First-principles data

According to r²SCAN, Y3Co3Ru [Cmcm] has a volume of 19 Å³/atom.

At the r²SCAN level, monoclinic Ag₂Cr₂PS₆ [C2/m] shows a P–S nearest-neighbor distance of 2.33 Å, a Cr–S nearest-neighbor distance of 2.38 Å and an Ag–S nearest-neighbor distance of 2.39 Å.

According to r²SCAN, orthorhombic Mg₂Pt₄Si₃ [Cmce] has a volume of 16 Å³/atom.

At the r²SCAN level, tetragonal Mg₄RhZn [I4/mcm] shows a density of states at the Fermi level of 0.42 per eV per atom.

At the r²SCAN level, orthorhombic HfNiSi [Pnma] shows an elastic constant C11 of 320 GPa, an elastic constant C12 of 116 GPa, an elastic constant C13 of 104 GPa, an elastic constant C22 of 298 GPa, an elastic constant C23 of 138 GPa and an elastic constant C33 of 325 GPa.

According to r2SCAN + SOC, BSeCl [C2/m] has a r²SCAN bandgap including SOC of 2.37 eV.

According to r2SCAN+rVV10, monoclinic UBr₂Cl₂ [C2/m] has a CB effective mass m_n* within the layers of 5.5 m0, a m_e* (DOS) of 6.3 m0, an effective DOS N_c (T = 300 K) of 3.9e+20 cm⁻³, a gap to the next-higher conduction band in the same spin channel of 0.08 eV, an effective mass (holes) of 16 m0 and an in-plane hole mass of 11 m0.

At the r²SCAN level, monoclinic Ag₄Zn [C2/m] shows a 400–700 nm absorption cross section per volume of a sphere in water in the small-particle limit of 35 μm²/μm³ and a 700–1350 nm absorption cross section per volume of a sphere in water in the small-particle limit of 0.77 μm²/μm³.

At the r²SCAN level, Fe3Ir [P4/mmm] shows a d ln M/d ln V of 0.42 and a bulk modulus (K) of 218 GPa.

According to r²SCAN, orthorhombic La₂IrS₅ [Pbam] has an Ir–S nearest-neighbor distance of 2.40 Å and a La–S nearest-neighbor distance of 2.84 Å.

At the r²SCAN level, orthorhombic Sr₃Cu₄Sn₄ [Immm] shows a CIELAB lightness L* of 75, an a* (CIELAB colour) of -1, a colour coordinate b* of 9 and a chroma in the CIE L*a*b* colour space of 9.

At the r2SCAN+rVV10 level, orthorhombic YMnInTe₃ [Cmcm] shows a mean Bader atomic volume of yttrium of 16.3 Å3, a mean Bader atomic volume of manganese of 15.5 Å3, a mean Bader atomic volume of indium of 29.7 Å3 and a mean Bader atomic volume of tellurium of 42.3 Å3.

According to r²SCAN, tetragonal Ti₃Ru₂ [P4/mmm] has a modulus of rigidity of 97.7 GPa, a Young's modulus E of 250 GPa, a Poisson's ratio of 0.28, a mass density of 7.69 g/cm3, a bulk modulus (K) of 190 GPa and a universal anisotropic index of 0.27.

At the r²SCAN level, monoclinic Ca₃Ir₄In₇ [C2/m] shows a formation energy of -0.4 eV/atom.

At the r2SCAN+rVV10 level, monoclinic C₆H₁₀Br₂Cl₂CuN₈ [P2₁/c] shows an E_above_hull of 336 meV atom⁻¹, an atomization energy per atom of 4.12 eV/atom and a mass density of 2.42 g/cm3.

According to r²SCAN, Ag3In [C2/m] has a V_zz at the In nucleus of 2.50 ×10²¹ V/m², an In-site field-gradient asymmetry parameter of 0.13, a magnitude of C_Q(In) of 46.6 MHz and a highest NQR transition frequency for In of 7.75 MHz.

At the r²SCAN level, CoInZrS3 [Cmcm] shows an occupation n_3d per Co atom of 7.6, a mean energy of the filled cobalt 3d states measured from the valence band edge of -2.19 eV, an occupation n_5s per In atom of 1.8, a mean energy of the filled indium 5s states measured from the valence band edge of -3.56 eV, an occupation n_5p per In atom of 0.9 and an occupation n_4d per Zr atom of 2.8.

According to r²SCAN, rhombohedral Ca₄Pt₂Au [R3̄m] has an unscreened plasma energy of the conduction electrons of 3.31 eV, a lowest bare plasma energy over all polarisations of 3.20 eV, an energy of the lowest-lying plasmon of 5.92 eV, a LSPR quality factor −ε′/ε″ (λ = 633 nm) of 0.25, a solar absorptivity of the opaque material of 42 % and a light transmittance τ_v of a 10 nm layer of 39 %.

At the r²SCAN level, hexagonal Mg₂Ni [P6₂22] shows a ρ × λ (worst axis) of 17.9 ×10⁻¹⁶ Ω m².

According to r2SCAN+U, Sr5Ca3Mn5Ti3O24 [P1] has an elastic constant C24 of -1.1 GPa, an elastic constant C25 of -13.9 GPa, an elastic constant C26 of -1.5 GPa, an elastic constant C34 of -3.1 GPa, an elastic constant C35 of 5.6 GPa and an elastic constant C36 of -2.9 GPa.

According to r²SCAN, orthorhombic Sc₆Ru₅Ga [Immm] has a density of states at the Fermi level of 0.36 per eV per atom.

At the r²SCAN level, CaCoIrB2 [I-4m2] shows an occupation n_3d per Co atom of 7.9, an occupied Co 3d band centre relative to E_F of -1.96 eV, an occupation n_5d per Ir atom of 7.9, an occupied Ir 5d band centre relative to E_F of -4.40 eV, an occupation n_2p per B atom of 2.6 and an occupied B 2p band centre relative to E_F of -3.95 eV.

At the r²SCAN level, rhombohedral La₄Ag₂InGa [R3̄m] shows a formation energy of -0.5 eV/atom.

At the r²SCAN level, Y5Sc [Cm] shows an elastic constant C44 of 27.2 GPa, an elastic constant C55 of 31.0 GPa, an elastic constant C66 of 27.7 GPa, an elastic constant C15 of -2.3 GPa, an elastic constant C25 of 5.4 GPa and an elastic constant C35 of 2.9 GPa.